Computed values

Compound & Symmetry & Case & Functional & Remark & Result \\
\hline
Ta3W5 & Im-3m & neutral W-on-Ta antisite, 32-atom cell, W-rich & r2SCAN & - & E_f -0.23 eV \\
Ta2RuNiSn2 (110) & I-42d, No. 122 & 8.6-Å-thick slab & PBEsol & - & surface energy per unit area 2.20 J/m² \\
L12 CrPt3 & Pm-3m & Nb substituting for Cr, 1 in 8 & r²SCAN-L & doubtful: it includes the strain energy of another functional's geometry & energy of substitution -1.87 eV \\
Sr2LaMg3Pd6Hg3 & F222, No. 22 & - & SevenNet-0 (machine-learned potential) & - & isotropic aggregate V_S 1.472 km s⁻¹; Debye temperature from elastic wave velocities 175.3 K \\
Ba4Bi2S & C2/m, No. 12 & - & PET-OMat-S+D3(BJ) (machine-learned potential) & without LO-TO splitting & highest phonon wavenumber at q = 0 (without LO–TO splitting) 184 cm^-1 \\
In5Al2Sb7 & P1, No. 1 & neutral vacancy on the Sb sublattice (V_Sb) (site 1 of 4), supercell of 28 atoms & PBEsol & - & theoretical energy separation between the highest filled and lowest empty states 0.000 eV \\
Fr2SnI4 & I4/mmm & (100) surface, 9.2 Å film & PBEsol & - & ionisation energy 4.62 eV \\
Heusler MnRu2Sn (110) & - & 4.3-Å-thick slab & r²SCAN+rVV10 & not the ground state; doubtful & surface energy per unit area 2.06 J/m² \\